Calculated properties

## Sn5ZnSe6 in R3
LDA results
remark: doubtful: the gap is so narrow that the bands may be crossed or inverted
theoretical E_gap: 0.10 eV

## W2MoO9 in Cmmm, +3.38% [001]/[100] shear strain
HSE06@PBE results
theoretical E_gap: 1.86 eV

## InMnO3 in P63/mmc, -2.4% (0001) biaxial strain
LDA results
remark: not the ground state
theoretical E_gap: 0.00 eV

## scandium tantalate (ScTaO4) in I-4m2
GW (G0W0 from PBE) results
theoretical E_gap: 4.21 eV